Q: What does DFT-r2SCAN give for tetragonal Mg2 O1 (P4/nmm)?
A: The crystal density is 2.66 g cm⁻³, the cohesive energy of the solid is 3.94 eV/atom and the DOS at EF is 0.147 per eV per atom.

Task: estimate the r²SCAN+rVV10 result for monoclinic As2 Cu4 P2 Ti1 (P2/m).
Answer: net magnetization 0.00 μB/atom